Computed values

transition-state theory on HSE06-D3(BJ)//r²SCAN+rVV10 gives the reaction SiH2Cl2(g) → SiH2Cl* + Cl* (dissociative adsorption) at the two atoms of the upper terrace's last dimer (bare Si and bare Si) on otherwise H-covered Si(001)-(2×1) with SB steps (rebonded) (in-plane supercell area 4.73 nm²) (remark: r2SCAN+rVV10 missed its lab check on barriers) a log10 of the number of barrier crossings per second per free site from the gas at 1 Torr, 400 °C of 3.3, a log10 of the number of barrier crossings per second per free site from the gas at 1 Torr, 600 °C of 2.9, a log10 of the number of barrier crossings per second per free site from the gas at 1 Torr, 800 °C of 2.7, a log10 of the number of barrier crossings per second per free site from the gas at 1 Torr, 1000 °C of 2.6, a log10[k(400 °C)/s⁻¹], starting from the adsorbed state of 11.1 and a log10[k(600 °C)/s⁻¹], starting from the adsorbed state of 11.2.